Computed values

We ran PBEsol on r²SCAN+rVV10 geometries on perovskite BaZrO$_{3}$ with 1 Y and 1 Nb both substituting for Zr per 8 formula units (lowest arrangement found, stress-free, space group P4/m, pseudocubic axes a ≤ b ≤ c) (remark: not checked against measurements) and found that its avg. O Born effective charge (BEC, aa component) is -2.92 e, its mean oxygen dynamical effective charge along the b axis is -2.92 e and its average Born effective charge of O along the c axis is -2.94 e.

When a Mo dopant on a Ge site in argutite (GeO$_{2}$) (charge 0, spin 1, about D2h symmetry, nucleus: O with 3 Ge at 1.87 to 1.92 Å, 3.46 Å from the atom with the most spin, mean of 4 alike) is calculated with DFT-HSE06, the principal component of A(¹⁷O) with the smallest absolute value is -2.60 MHz, the oxygen-17 hyperfine interaction tensor eigenvalue with the middle absolute value is -3.17 MHz, the largest-magnitude principal value of the ¹⁷O hyperfine tensor is -3.82 MHz and the core-polarisation term of the isotropic ¹⁷O HFCC is 0.19 MHz.

We ran PBEsol on r²SCAN+rVV10 geometries on Ba-substituted BaZrO$_{3}$ perovskite (1 Ba replacing Zr, 1 O vacancy, 8-f.u. cell) (lowest arrangement found, stress-free, space group P1, pseudocubic axes a ≤ b ≤ c) (remark: this method missed its lab check) and found that its clamped-ion permittivity ε$_{∞}$,a is 4.82, its clamped-ion permittivity along the b axis is 4.88 and its optical dielectric constant along the c axis is 4.89.

We ran DFT-HSE06 on an Y dopant on a Hf site paired with an interstitial Li atom in baddeleyite-type HfO$_{2}$ (charge -1, spin 1/2, about C1 symmetry, nucleus: Y with 7 O at 2.16 to 2.33 Å, part of the defect, 3.51 Å from the atom with the most spin) (remark: this charge is never the stable one) and found that its net spin within the atom's Voronoi cell is 0.000 electrons.

We ran LAK on r²SCAN geometries on an In atom (neighbours O at 2.05, 2.08, 2.09, 2.14 and 2.29 Å; nearest metal Ga at 3.03 Å; 2.59 Å from the defect) at an O vacancy (charge +2; the missing O was bonded to 1 In, 1 Ga and 1 Zn; nearest metals Zn at 1.8 Å, Ga at 2.0 Å, In at 2.6 Å, In at 3.3 Å and In at 3.4 Å) in a-InGaZnO (In:Ga:Zn = 3:1:2) (remark: such values missed their lab check, which had only other elements; a learned potential made the glass; the structure isn't a minimum in HSE06) and found that its ¹¹⁵In quadrupolar coupling constant C_Q is 256 MHz and its asymmetry parameter of the nuclear quadrupole interaction is 0.36.

When an O atom (bonded to 2 In and 1 Ga; to 2 In and 1 Zn without the defect; 2.35 Å from the defect) at an O vacancy with one H 4.3 Å away (charge +1; as H on metal; the missing O was bonded to 2 In and 1 Ga; the metals nearest to the vacant site are Ga at 1.9 Å, In at 2.4 Å, In at 2.9 Å, Zn at 3.3 Å and Zn at 4.0 Å) in amorphous InGaZnO4 of low density (4.75 g/cm³) is calculated with DFT-r2SCAN (remark: such values missed their lab check; a learned potential made the glass), the C_Q(¹⁷O) is 5.79 MHz and the asymmetry parameter of the nuclear quadrupole interaction is 0.40.

We ran RPBE//rev-vdW-DF2 on the reaction H2O2* + O* → OOH* + OH* on Mo(110) precovered with 10.7 O per nm² (1.12 nm² cell) (remark: a bond is so stretched that an adsorbate may be little more than its pieces; a pose with a barely broken bond is lower; includes a transfer of charge that depends on the cell, and is probably overstated; an adsorbed state may be short-lived; the layer has a lower arrangement that the search missed; the layer rearranges into a higher form than its reference, and a lower one may exist; only an estimate, as no saddle converged) and found that its reverse barrier referenced to the products adsorbed separately is 1.33 eV.

We ran DFT-r2SCAN on tetragonal (P42/nmc) ZrO2 with Sc on 12.5% of the cation sites and compensating vacancies on 3.12% of the O sites (clamped to the polar phase's (001) plane at +2% biaxial strain, in its own lowest orientation, one quasi-random Zr28Sc4O62 cell) (remark: the same calculation in r2SCAN+rVV10 missed its lab check; the polar phase is strongly distorted; the tetragonal cell is distorted, and is tetragonal only on average) and found that its ΔE relative to the polar Pca2_1 film is -37.9 meV per formula unit.

When WC (P$\bar{6}$m2, #187) (WC-type structure, in uniaxial strain normal to (0001), lateral lattice held) is calculated with DFT-r2SCAN (remark: past the first instability in r2SCAN), the frequency of the softest non-translational phonon mode in a small supercell under 15% tensile strain (negative values denote imaginary modes) is -7.87 THz, the frequency of the softest non-translational phonon mode in a small supercell under 18% tensile strain (negative values denote imaginary modes) is -11.52 THz and the frequency of the softest non-translational phonon mode in a small supercell under 21% tensile strain (negative values denote imaginary modes) is -13.31 THz.

When a N dopant on an O site paired with an O vacancy in romarchite (SnO) (charge +1, C1 symmetry, local vibrational mode: the only one) is calculated with DFT-r2SCAN (remark: its lab check passed, but had no case like this), the harmonic wavenumber is 594 cm-1 and the harmonic wavenumber after ¹⁴N → ¹⁵N isotopic substitution at the defect N atom is 580 cm-1.

When an O atom (bonded to 3 In; 3.26 Å from the defect) at interstitial H (charge -1; as a hydroxyl; nearest metals In at 2.5 Å, In at 2.6 Å, In at 2.8 Å, In at 2.9 Å and In at 3.3 Å) in a-In$_{2}$O$_{3}$ is calculated with HSE06 on r²SCAN geometries (remark: such values missed their lab check; a learned potential made the glass; it may ionize in a larger cell; metals trap two of the electrons, and in HSE06 such forms are almost never as stable as charge +1), the C_Q(¹⁷O) is 5.20 MHz.

When the reaction PH2C(CH3)3(g) → PHC(CH3)3* + H* (dissociative adsorption) at neighbouring atoms of two dimers in one row (bare Ge and bare Ge) on clean Ge(001)-2x1 (2.56 nm² cell) is calculated with r²SCAN+rVV10 (remark: this method missed its lab check on barriers), the activation barrier relative to the adsorbed state is 0.83 eV, the energy of the transition state above the separated reactants is -0.73 eV and the reverse barrier is 0.75 eV.

We ran HSE06 on r²SCAN+rVV10 geometries on zinc- and hafnium-codoped wurtzite AlN, with 16.7% and 16.7% of cation sites occupied, respectively ((0001) film at 0% biaxial strain, one quasi-random Al32Zn8Hf8N48 cell, uniform polarization reversal through the layered hexagonal structure) (remark: not checked against measurements) and found that its switching barrier E$_{b}$ is 322.0 meV per formula unit.

When the reaction SiH3N(CH3)2* → N(CH3)2* + SiH3* on Si-terminated IrSi(011) (axes b < a < c) precovered with 19.1 Ir per nm² (1.57 nm² cell) is calculated with harmonic transition-state theory on RPBE//rev-vdW-DF2 (remark: only an estimate, as no saddle converged; may be too fast, as any rise to the separated fragments isn't counted; a reactant or product has no intact minimum; further bonds break past the saddle), the log₁₀ of the surface reaction probability per collision from the gas phase at 300 °C is -3.5.

When Ru (Fm-3m) (in tension along [211], other stresses relaxed) is calculated with DFT-r2SCAN, the Young's modulus E in the linear elastic regime is 508 GPa.

When initially bare rutile TiO2(110), after replacing 2.6 O per nm² by S (1.15 nm² cell) is calculated with r²SCAN+rVV10 (remark: from a provisional projection; sensitive to the slab's thickness), the back-bond strength as mean ICOHP before modification, Ti–O bonds that stay intact at surface Ti bonding to 1 added S is -3.95 eV and the final-state average ICOHP of the unbroken back bonds to O of surface Ti atoms having 1 added S neighbors is -4.25 eV.

When acid hydrolysis of the Si–O bond in Si(OH)$_{3}$-OTi(OH)$_{3}$ (titanium silicate cluster model) with H$_{3}$O⁺ in aqueous solution (3 further explicit waters, etchant at 1 mol/L, associative path) is calculated with ωB97M-V/C-PCM//B3LYP-D4 (remark: this method missed its lab check; the change with temperature is unreliable; the metal has fewer neighbors than in many solids, so may react far more easily than its film; the metal may hold too few waters; forms with a further bridge, which can be much lower, were left out), the decadic logarithm of the Eyring–Polanyi rate per bond in s⁻¹ at 80 °C with etchant at 1 mol dm⁻³ is 4.7 and the decadic logarithm of the Eyring–Polanyi rate per bond in s⁻¹ at 160 °C with etchant at 1 mol dm⁻³ is 4.3.

We ran DFT-r2SCAN on (111) cleavage through a layer of substitutional Fe on Ir sites in Ir (Fm$\bar{3}$m, #225) (3.91 Fe per nm² or 1 per 4 primitive cells of the plane, neutral cell, cut between atomic planes 2.22 Å apart) and found that its tensile stress across the cleavage plane when rigidly opened by 0.25 Å is 35.8 GPa, its tensile stress across the cleavage plane when rigidly opened by 0.45 Å is 41.7 GPa, its tensile stress across the cleavage plane when rigidly opened by 0.65 Å is 38.8 GPa, its tensile stress across the cleavage plane when rigidly opened by 0.9 Å is 31.0 GPa, its tensile stress across the cleavage plane when rigidly opened by 1.4 Å is 16.0 GPa and its tensile stress across the cleavage plane when rigidly opened by 2.2 Å is 4.57 GPa.

When the reaction TiCp(NH)Cl3* → TiCpCl3* + NH* on N/Ti-terminated TiN(100) is calculated with harmonic transition-state theory on RPBE//rev-vdW-DF2 (remark: an adsorbed state has a lower form, perhaps behind a barrier), the log10 of the site-normalized backward rate constant in s⁻¹ at unit coverages, 300 °C is 6.4.

We ran DFT-r2SCAN on rock salt AlN with Mg on 6.25% of the cation sites and compensating vacancies on 2.08% of the N sites (stress-free, one quasi-random Al45Mg3N47 cell) (remark: not checked against measurements) and found that its cell parameter a is 4.062 Å.

When an In atom (bonded to 5 O; 3.99 Å from the defect) at interstitial H (charge -1; as H on metal; nearest metals In at 1.9 Å, In at 2.0 Å, In at 2.9 Å, Zn at 3.1 Å and Zn at 3.4 Å) in a-InZnO (In:Zn = 5:1) is calculated with DFT-r2SCAN (remark: not checked against measurements; a learned potential made the glass; usually not the lowest form at this charge; without the cell's charged background, about 0.2 eV higher per unit of positive charge; with the core hole its sign may differ), the initial-state indium 1s core-electron binding energy minus its mean value in the film without defects is 0.30 eV and the In 1s binding energy shift without final-state effects, relative to the same atom in the absence of the defect is 0.07 eV.

When the 12 Ga atoms in a-GaZnO (Ga:Zn = 1:5) (defect-free, quenched sample 3) is calculated with DFT-r2SCAN (remark: not checked against measurements; a learned potential made the glass), the standard deviation of the initial-state Ga 1s core-level shift across atoms is 0.18 eV, the most negative initial-state Ga 1s XPS chemical shift from the mean binding energy is -0.34 eV and the maximum ΔE$_{B}$(Ga 1s) (initial-state, relative to the atoms' mean) is 0.29 eV.

When dissolved Ca in RhAl (Pm-3m) (rich limits set by the pure elements or spontaneous vacancies, ignoring other compounds) is calculated with DFT-r2SCAN (remark: this method missed its lab check; this route is in doubt), the Rh-rich equilibrium activation enthalpy of diffusion via V_Al, with its most stable site as the zero of energy is 2.08 eV and the equilibrium E$_{a}$ for Al-vacancy-assisted diffusion from the ground-state site, Al-rich is 3.87 eV.

We ran DD-RSH-CAM on an interstitial Mg atom in ordered AlSb$_{0.75}$As$_{0.25}$ (P$\bar{4}$3m, #215) (an ordered alloy) (remark: a further charge may be stable; a lower state may be missing; the guest may have taken a host atom's site; this method missed its lab check) and found that its lowest stable net charge is 0.00 e.

We ran DFT-HSE06 on an O dopant on a P site paired with a Ga vacancy in GaP (charge -1, spin 1/2, about C1 symmetry, nucleus: Ga with 4 P at 2.36 to 2.41 Å, 5.58 Å from the atom with the most spin) (remark: the isotropic part lacks core polarization) and found that its ⁶⁹Ga isotropic hyperfine coupling is 41.9 MHz and its axial hyperfine coupling constant b of ⁶⁹Ga (with A∥ = a + 2b) is 9.19 MHz.

When an O atom (of a hydroxyl; neighbours Ga at 1.90 Å (which has 4 O), Ga at 1.90 Å (4 O); H at 0.969 Å; 0.97 Å from the defect) at interstitial H (charge +1; as a hydroxyl; nearest metals Ga at 2.5 Å, Ga at 2.5 Å, Ga at 2.8 Å, Zn at 3.1 Å and Zn at 3.3 Å) in a-GaZnO (Ga:Zn = 5:1) is calculated with LAK on r²SCAN geometries (remark: such values missed their lab check; a learned potential made the glass), the C_Q(¹⁷O) is 7.41 MHz and the asymmetry parameter of the nuclear quadrupole interaction is 0.78.

We ran r²SCAN+rVV10//rev-vdW-DF2 on SiHF$_{2}$* → SiHF* + F* on Si-terminated HfSi(210) (b < c < a) (remark: not checked against measurements) and found that its reaction energy with each species adsorbed separately is -0.19 eV.

When a Zn atom (bonded to 4 O; 3.93 Å from the defect) at an O vacancy holding one H (charge -1; as H on metal; the missing O was bonded to 2 Ga and 1 Zn; nearest metals Zn at 1.7 Å, Ga at 1.7 Å, Ga at 2.1 Å, Zn at 3.4 Å and Ga at 3.5 Å) in a-GaZnO (Ga:Zn = 1:1) is calculated with DFT-r2SCAN (remark: such values missed their lab check; a learned potential made the glass; metals trap two of the electrons), the ⁶⁷Zn NQCC (C_Q) is -12.2 MHz and the asymmetry parameter of the nuclear quadrupole interaction is 0.76.

When an O atom (bonded to 3 In and 1 Ga; 3.70 Å from the defect) at interstitial H (charge +1; as a hydroxyl; nearest metals Ga at 2.5 Å, In at 2.5 Å, Ga at 2.7 Å, In at 2.7 Å and Ga at 3.0 Å) in a-InGaO (In:Ga = 3:1) is calculated with DFT-r2SCAN (remark: not checked against measurements; a learned potential made the glass; includes a lasting rearrangement of the glass; without the cell's charged background, about 0.2 eV higher per unit of positive charge; with the core hole its sign may differ), the initial-state oxygen 1s core-electron binding energy minus its mean value in the film without defects is 0.43 eV and the O 1s binding energy shift without final-state effects, relative to the same atom in the absence of the defect is -0.03 eV.

When N-doped 4H-SiC (P6₃mc, 0.781% of Si sites substituted, 3.8×10²⁰ cm⁻³) (periodic array of neutral dopants, site beside 4 C (quasi-cubic), at the undoped r2SCAN lattice, site symmetry m, no spin-orbit coupling) is calculated with TASK on r²SCAN geometries (remark: not checked against measurements; another form is close in energy, and other methods may prefer it; one dopant per cell can't show mixed charge states), the host-band free-carrier density normalised to the dopant density is 0.00.

When Zn on Y's site in cubic Y2O3 (Ia-3) (charge +2, spin 3/2, on the Y site with 6 O at a mean 2.28 Å, about C3 symmetry, nucleus: O with 1 Zn at 1.94 Å and 3 Y at 2.30 to 2.36 Å, 2.91 Å from the atom with the most spin, mean of 3 alike) is calculated with DFT-HSE06 (remark: a lower, rearranged state exists; the ground state is unsure), the principal component of A(¹⁷O) with the smallest absolute value is -0.07 MHz, the oxygen-17 hyperfine interaction tensor eigenvalue with the middle absolute value is 0.91 MHz, the largest-magnitude principal value of the ¹⁷O hyperfine tensor is -7.07 MHz and the core-polarisation term of the isotropic ¹⁷O HFCC is 2.39 MHz.

When Be on Ga's site next to Mg on Ga's site in wurtzite GaN (P63mc) (net spin 0 μB at charge 0 and 1 μB at charge -1) is calculated with DD-r²SCAN (remark: one charge is never the lowest (negative U); the spin is unsure; such values missed their lab check), the Franck–Condon relaxation energy in charge state -1 after a vertical transition from charge state 0 is 3.50 eV.